Computed values

With LC-ωPBE, we obtain for a near-interfacial regular Si-O bond in model 2 of the amorphous SiO2/InGaZnO4 stack, both layers being amorphous (2.1 Å into the amorphous SiO2 from interface 1, total charge 0, reaction: Si-O + a free H atom → Si• + H-O) (remark: one path at one site in one model; an end point may not be fully relaxed; the path dips below its start; the path dips below its end; not checked against measurements) a reaction energy (final less initial state) of 0.42 eV.

With RPBE, we obtain for SiO2 (P3121) (α-quartz structure, in compression along [0001], other stresses relaxed) a true compressive stress (at 0.8% compressive strain) of 0.71 GPa, a true compressive stress (at 2% compressive strain) of 1.74 GPa, a true compressive stress (at 4% compressive strain) of 3.52 GPa, a true compressive stress (at 6% compressive strain) of 5.32 GPa, a true compressive stress (at 8% compressive strain) of 7.12 GPa and a true compressive stress (at 10% compressive strain) of 8.81 GPa.

With rev-vdW-DF2, we obtain for decomposition of surface-bound SiCl4 to SiCl3* and Cl* on Ru/Si-terminated CsCl-type RuSi (110) (remark: not checked against measurements) a reaction energy (each species adsorbed separately) of -1.08 eV.

With LAK on r2SCAN geometries, we obtain for an O atom (bonded to 1 In and 2 Ga; 3.59 Å from the defect) at interstitial H (charge -1; as a hydroxyl; nearest metals Ga at 2.3 Å, Ga at 2.8 Å, In at 3.3 Å, In at 3.3 Å and In at 3.6 Å) in a-InGaZnO4 (cooling rate 270 K/ps) (remark: such values missed their lab check; a learned potential made the glass; metals trap two of the electrons, and in HSE06 such forms are almost never as stable as charge +1) a quadrupole coupling C_Q of ¹⁷O of 4.31 MHz.

With B3LYP-D4/C-PCM, we obtain for the first intermediate in the aqueous cleavage of the Si-O bond of Si(OH)F2-OSiH3 (a cluster model of SiO2) by HF with H3O⁺ (3 further explicit waters, etchant at 1 mol/L, its parts already together, associative path; at this point: adduct) a Si-O distance (bond to the leaving group) of 1.678 Å.

Calculations on the Ag_Ge defect in diamond-cubic Ge (Fd-3m, No. 227) (net spin moment: 2 μB for charge -1, 1 μB for charge -2) with HSE06 (remark: the spin is unsure) yield a mass-weighted displacement ΔQ between the charge states (-1/-2) of 2.35 amu^½ Å and a largest displacement of an atom between the charge states (-1/-2) of 0.09 Å.

With r2SCAN with HSE06 band edges, we obtain for Mo on Y's site in rhombohedral YOF (R-3m) (in the growth that favours it most, with chemical potentials relative to the elements of -0.47 eV for Mo and -5.5 eV for Y) (remark: not checked against measurements) a formation energy with Fermi level at valence band top (charge -3) of 19.52 eV and a formation energy with Fermi level in mid gap of 1.44 eV.

Calculations on the etch step O3(g) → O (on 3 Mo) + O2 (near the surface, with no covalent bond to it) (O3 breaking its O-O bond) on monolayer MoS2, with one top S in 16 missing (1.40 nm² surface cell) with r2SCAN+rVV10 (remark: not checked against measurements; a spin crossing wasn't calculated; no saddle was found) yield an activation barrier (from the start of the path) of 0.00 eV.

Calculations on the Sb_N defect in beta-Si3N4 (q = +2, N site (3 × Si, 1.73 Å)) with r2SCAN yield a Bader charge of Si (mean over 3 atoms 3.6 Å from the defect's centre) of 3.08 e.

Calculations on In_i in a-SiCN:H ([H] = 39 at.%) (net charge +1, mean of per-cell minimum-energy sites) with r2SCAN (remark: this method missed its lab check; the glass is a bond-switching model) yield a distance from In to its nearest atom of 2.50 Å.

Calculations on a step-edge kink (close-packed B step with triangular microfacets) on the (111) facet of Rh (Fm-3m, No. 225) (non-reconstructed (9 11 5) vicinal model, 6.7 Å between kinks, 7.7 Å terraces) with LDA on rescaled PBEsol geometries (remark: the same calculation in r2SCAN+rVV10 missed its lab check) yield a kink formation energy of 303 meV, a mean distance between thermal kinks (estimated at 25 °C for independent kinks) of 18000 nm, a mean distance between thermal kinks (estimated at 200 °C for independent kinks) of 230 nm and a mean distance between thermal kinks (estimated at 400 °C for independent kinks) of 25 nm.

With r2SCAN+rVV10//rev-vdW-DF2, we obtain for the reaction cyclo[C(CHCH)CCCHCH]* → cyclo[C(CH)CCCHCH]* + CH* on Si-terminated NiSi2(111) (remark: the same calculation in rev-vdW-DF2 missed its lab check; the surface itself rearranges) an activation barrier from the adsorbed reactant of 1.92 eV.

Calculations on gaseous GaF2(OCH3) with HSE06-D3(BJ)//r2SCAN+rVV10 (remark: only r2SCAN+rVV10 has a lab check's verdict) yield a dimerisation energy (per dimer, negative if bound) of -2.39 eV.

Calculations on an isolated neutral Te–Os atom pair (screened-to-unscreened ratio of the internuclear potential, for the lowest state found) with scalar-relativistic r2SCAN (remark: not checked against measurements) yield a screening function (0.4 Å apart) of 0.0599, a screening function (0.45 Å apart) of 0.0467, a screening function (0.5 Å apart) of 0.0373, a screening function (0.6 Å apart) of 0.0247, a screening function (0.7 Å apart) of 0.0166 and a screening function (0.8 Å apart) of 0.0112.

With transition-state theory on r2SCAN+rVV10, we obtain for the reaction Mo(NMe2)4 → C8H23MoN4* + H* (by C-H scission; Mo(NMe2)4 = tetrakis(dimethylamido)molybdenum) at a full inhibitor layer of acetic acid (bound by AcOH → C2H3O* + O* + ½ H2; 3.9 per nm²) on Mo (110), bare (lateral cell area 1.54 nm², under 10 Pa of gas) (remark: not checked against measurements; an unconfirmed saddle; with estimated vibrations) a log10 of the reaction probability per collision (250 °C) of -9.6.

With r2SCAN, we obtain for an O atom (bonded to 4 In at 2.16 to 2.27 Å) in amorphous multicomponent oxide with In, Ga and Zn cations in a mole ratio of 10:1:1 (non-defective cell, melt-quench realization 1) (remark: such values missed their lab check; a learned potential made the glass; the sign means little, as η is near 1) a quadrupole coupling C_Q of ¹⁷O of -2.76 MHz and a field-gradient asymmetry η of 0.96.